Calculated properties

| Crystal | Space group | Case | Functional | Remark | Substitution energy [eV] |
|---|---|---|---|---|---|
| rhombohedral Zr<sub>2</sub>Hf<sub>2</sub>N<sub>3</sub> | R3m, #160 | C substituting for N (next to 3 Hf and 3 Zr), under -0.8% of biaxial strain in the (0001) plane (on the ordered crystal's own axes), 1 in 12 | MACE-MPA-0 (machine-learned potential) | - | 1.24 |
| cubic Hf<sub>4</sub>C<sub>3</sub>N | Pm-3m, #221 | Nb substituting for Hf (next to 6 C), 1 in 16 | r2SCAN | - | 0.92 |
| rhombohedral Ti<sub>2</sub>InLiO<sub>6</sub> | R3, #146 | Al substituting for In, 1 in 4 | PET-OMat-S (machine-learned potential) | - | -3.07 |
| wittichenite BiCu<sub>3</sub>S<sub>3</sub> | - | Cl substituting for S (site 2 of 3), 1 in 12 | revPBE+D3(BJ) | doubtful: it includes the strain energy of another functional's geometry | 0.41 |
| tetragonal Ti<sub>3</sub>SrBa<sub>2</sub>O<sub>9</sub> | P4mm, #99 | Ga substituting for Ti (site 3 of 3), 1 in 6 | PBE | - | 5.82 |
| rhombohedral CdPb<sub>3</sub>Se<sub>4</sub> | R-3m, #166 | Al substituting for Pb (site 1 of 2), 1 in 12 | PBE | doubtful: it includes the strain energy of another functional's geometry | 0.52 |
| monoclinic Al<sub>2</sub>GaInSb<sub>4</sub> | Pm, #6 | Hg substituting for Al (site 1 of 2), 1 in 8 | PET-OMat-S (machine-learned potential) | - | 0.66 |
| trigonal Nb<sub>2</sub>C | P-3m1, #164 | B substituting for C, under -1% of biaxial strain in the (0001) plane, 1 in 9 | PET-MAD-S 1.6 (machine-learned potential) | - | 0.45 |
| Pt | - | Cu substitutional, 1 in 27 | PBE | - | -0.46 |
| parascandolaite (MgKF<sub>3</sub>) | - | Hg substituting for K, 1 in 7 | LDA | doubtful: it includes the strain energy of another functional's geometry | 5.00 |
| monoclinic Ge<sub>2</sub>STe | Cm, #8 | In substituting for Ge (site 4 of 4), 1 in 16 | r2SCAN | doubtful: it includes the strain energy of another functional's geometry | -0.31 |
| hexagonal V<sub>2</sub>Ti<sub>3</sub>Si<sub>3</sub> | P6<sub>3</sub>/mcm, #193 | Mo substituting for vanadium, 1 in 8 | MS2 | doubtful: it includes the strain energy of another functional's geometry | 0.35 |
| rhombohedral BaTiO3 | R3m | Zr substituting for Ti, under +1% of biaxial strain in the (0001) plane, 1 in 7 | PBEsol | - | -0.82 |
| trigonal Ta<sub>5</sub>ZrC<sub>6</sub> | P-3m1, #164 | B substituting for C (site 1 of 3), 1 in 24 | r2SCAN | - | 0.08 |
| MoWO<sub>4</sub> | - | Cr substituting for Mo in a sheet, 1 in 6 | PBEsol | doubtful | 0.62 |
| TaMoS2Te2 | P3m1 | As substituting for S (next to 3 Mo), 1 in 8 | rev-vdW-DF2 | doubtful: the cells may differ in a second way, such as a distortion that only some of them made, so their differences needn't come from the stated change | 1.54 |